Simulation summary

* MgSc$_2$S$_4$ (space group Fd$\bar{3}$m): r2SCAN meta-GGA strongest infrared line 230 cm-1, strongest infrared line's intensity 3135 km/mol, total infrared intensity 4587 km/mol, highest polar longitudinal frequency 415 cm-1
* monoclinic CoGe (space group C2/m): r2SCAN meta-GGA mean phonon frequency (Co) 216 cm-1, mean phonon frequency (Ge) 177 cm-1
* Y$_4$AgBiS$_8$ (space group R3m): r2SCAN+rVV10 rms displacement along one axis at 298 K (Ag) 0.148 Å, rms displacement along one axis at 298 K (Y) 0.106 Å, rms displacement along one axis at 298 K (Bi) 0.110 Å, rms displacement along one axis at 298 K (S) 0.110 Å
* CaPtF$_6$ (space group R$\bar{3}$), at 300 K: r2SCAN meta-GGA lattice thermal conductivity within one 100 nm grain (a) 1.5 W/(m K), lattice thermal conductivity within one 100 nm grain (b) 1.5 W/(m K), lattice thermal conductivity within one 100 nm grain (c) 2.1 W/(m K)
* Bi$_2$NiGaO$_6$ (space group R3), at 300 K: r2SCAN+U lattice thermal conductivity (a) 4.5 W/(m K), lattice thermal conductivity (b) 4.5 W/(m K), lattice thermal conductivity (c) 4.3 W/(m K)
* SrGe2P2 (space group P42mc): r2SCAN meta-GGA mean on site force constant (Sr) 43 N/m, mean on site force constant (Ge) 196 N/m, mean on site force constant (P) 135 N/m
* 2H-MoS2 (space group P63/mmc): r2SCAN+rVV10 mean linear thermal expansion (1000 K) 8.2 ppm/K, mean linear thermal expansion (1300 K) 8.3 ppm/K
* Ba3Se2S (space group C2/c): r2SCAN+rVV10 vibrational free energy (50 K) 19 meV/atom, vibrational free energy (100 K) 13 meV/atom, vibrational free energy (200 K) -15 meV/atom, vibrational free energy (298 K) -54 meV/atom, vibrational free energy (600 K) -220 meV/atom, vibrational free energy (1000 K) -499 meV/atom
* tetragonal beta-Bi$_2$O$_3$: r2SCAN meta-GGA (remark: signs depend on the cell's orientation) second-harmonic coefficient (d14) -3.51 pm/V
* La4N2Se3 (space group C2/c), at 600 K: r2SCAN+rVV10 median free path (heat carriers) 13 nm, median speed (heat carriers) 2.2 km/s, median lifetime (heat carriers) 5.1 ps
* Bi6TeO12 (space group R-3), holes: r2SCAN + spin-orbit coupling Seebeck coefficient at 600 K (doping 1e+18 per cm³) 746 μV/K, Seebeck coefficient at 600 K (doping 1e+19 per cm³) 548 μV/K, Seebeck coefficient at 600 K (doping 1e+20 per cm³) 350 μV/K, Seebeck coefficient at 600 K (doping 1e+21 per cm³) 160 μV/K
* SrLa$_2$S$_2$F$_4$ (space group I4/mmm): r2SCAN meta-GGA energy of formation -3.72 eV per atom
* Sr2CaO3 (space group P-3m1): r2SCAN meta-GGA rms displacement at 298 K (Sr, c) 0.075 Å, rms displacement at 298 K (Sr, perpendicular to c) 0.073 Å, rms displacement at 298 K (Ca, c) 0.074 Å, rms displacement at 298 K (Ca, perpendicular to c) 0.081 Å, rms displacement at 298 K (O, c) 0.084 Å, rms displacement at 298 K (O, perpendicular to c) 0.084 Å
* BeCN$_2$ (space group I$\bar{4}$m2), at 600 K: r2SCAN meta-GGA lattice thermal conductivity 22 W/(m K), isotopically pure lattice thermal conductivity 22 W/(m K), lattice thermal conductivity in 100 nm grains 18 W/(m K), lattice thermal diffusivity 6.5 mm²/s, isochoric heat capacity 3.43 MJ/(m³ K), heat capacity weighted anharmonic linewidth percent of frequency 1.8
* LaErO3 (space group Pnma), at 300 K: r2SCAN meta-GGA frequency below which heat is carried in 100 nm grains (50%) 61 cm-1, frequency below which heat is carried in 100 nm grains (90%) 306 cm-1
* L12 Ni$_3$Ge (space group Pm$\bar{3}$m): r2SCAN meta-GGA plasma energy 1.9 eV, root mean square Fermi speed 0.16 ×10⁶ m/s, states of both spins at Fermi level 0.63 per eV per atom, electron phonon coupling lambda 0.12, transport electron phonon coupling 0.15, phonon energy below which half of the transport coupling lies 20 meV